Calculated properties

rhombohedral NiSiB2O6 (R-3, #148), temperature: 300 by r2SCAN+U → four-phonon scattering fraction for heat-carrying modes at 300 K from the Boltzmann transport equation with r2SCAN+U 3.0 %, MFP above which phonons contribute half of κ_L at 300 K from the Boltzmann transport equation with r²SCAN+U 54.0 nm
Rb2Ni2(SO4)3 (P213), temperature: 300 by r2SCAN+U → four-phonon scattering fraction for heat-carrying modes at 300 K from the Boltzmann transport equation with r2SCAN+U 16.0 %, MFP above which phonons contribute half of κ_L at 300 K from the Boltzmann transport equation with r²SCAN+U 26.0 nm
tetragonal CoSr2O2I2 (I4/mmm, #139), temperature: 300 by r2SCAN+U+rVV10 → four-phonon scattering fraction for heat-carrying modes at 300 K from the Boltzmann transport equation with r2SCAN+U 10.6 %, MFP above which phonons contribute half of κ_L at 300 K from the Boltzmann transport equation with r²SCAN+U 20.3 nm
orthorhombic MoCoTeO6 (P21212, #18) by r2SCAN+U+rVV10 → four-phonon scattering fraction for heat-carrying modes at 300 K from the Boltzmann transport equation with r2SCAN+U 10.0 %, MFP above which phonons contribute half of κ_L at 300 K from the Boltzmann transport equation with r²SCAN+U 12.8 nm
VO2(M1) (P21/c), temperature: 300 by r2SCAN+U → four-phonon scattering fraction for heat-carrying modes at 300 K from the Boltzmann transport equation with r2SCAN+U 9.9 %, MFP above which phonons contribute half of κ_L at 300 K from the Boltzmann transport equation with r²SCAN+U 4.5 nm, increase in κ_L for isotopically pure versus natural material at 300 K in r2SCAN+U 0 %
tetragonal V3Ni2BiAg2O12 (I41/acd, #142), temperature: 300 by r2SCAN+U → four-phonon scattering fraction for heat-carrying modes at 300 K from the Boltzmann transport equation with r2SCAN+U 17.0 %, MFP above which phonons contribute half of κ_L at 300 K from the Boltzmann transport equation with r²SCAN+U 1.4 nm
monoclinic CuCs3O3 (P21/c, #14) by r2SCAN+U → four-phonon scattering fraction for heat-carrying modes at 300 K from the Boltzmann transport equation with r2SCAN+U 18.0 %
orthorhombic vanadium(II) fluoride (VF2) (Pnma, #62), temperature: 300 by r2SCAN+U → four-phonon scattering fraction for heat-carrying modes at 300 K from the Boltzmann transport equation with r2SCAN+U 12.0 %, MFP above which phonons contribute half of κ_L at 300 K from the Boltzmann transport equation with r²SCAN+U 20.2 nm
orthorhombic Ni2Tl2O7 (Imma, #74) by r2SCAN+U → four-phonon scattering fraction for heat-carrying modes at 300 K from the Boltzmann transport equation with r2SCAN+U 23.3 %
trigonal Ti3MnCl8 (P-3m1, #164), temperature: 300 by r2SCAN+U+rVV10 → four-phonon scattering fraction for heat-carrying modes at 300 K from the Boltzmann transport equation with r2SCAN+U 11.0 %, MFP above which phonons contribute half of κ_L at 300 K from the Boltzmann transport equation with r²SCAN+U 23.1 nm
rhombohedral Ni5O8 (R-3m, #166), temperature: 300 by r2SCAN+U → four-phonon scattering fraction for heat-carrying modes at 300 K from the Boltzmann transport equation with r2SCAN+U 2.9 %, MFP above which phonons contribute half of κ_L at 300 K from the Boltzmann transport equation with r²SCAN+U 79.1 nm, increase in κ_L for isotopically pure versus natural material at 300 K in r2SCAN+U 3.7 %
monoclinic Ti2BiGdO7 (P21, #4), temperature: 300 by r2SCAN+U → four-phonon scattering fraction for heat-carrying modes at 300 K from the Boltzmann transport equation with r2SCAN+U 17.0 %, MFP above which phonons contribute half of κ_L at 300 K from the Boltzmann transport equation with r²SCAN+U 21.7 nm
monoclinic NiKCs4O4 (P21/c, #14), temperature: 300 by r2SCAN+U → four-phonon scattering fraction for heat-carrying modes at 300 K from the Boltzmann transport equation with r2SCAN+U 14.0 %, MFP above which phonons contribute half of κ_L at 300 K from the Boltzmann transport equation with r²SCAN+U 4.6 nm
monoclinic Mn5Ca2Ba7O20 (C2, #5), temperature: 300 by r2SCAN+U → four-phonon scattering fraction for heat-carrying modes at 300 K from the Boltzmann transport equation with r2SCAN+U 25.3 %, MFP above which phonons contribute half of κ_L at 300 K from the Boltzmann transport equation with r²SCAN+U 1.6 nm
Cu2Pd3O5 (P42/m), temperature: 300 by r2SCAN+U → four-phonon scattering fraction for heat-carrying modes at 300 K from the Boltzmann transport equation with r2SCAN+U 7.8 %, MFP above which phonons contribute half of κ_L at 300 K from the Boltzmann transport equation with r²SCAN+U 148.7 nm, increase in κ_L for isotopically pure versus natural material at 300 K in r2SCAN+U 5.9 %
BaV2Si4O12 (C2/m), temperature: 300 by r2SCAN+U → four-phonon scattering fraction for heat-carrying modes at 300 K from the Boltzmann transport equation with r2SCAN+U 6.2 %, MFP above which phonons contribute half of κ_L at 300 K from the Boltzmann transport equation with r²SCAN+U 6.4 nm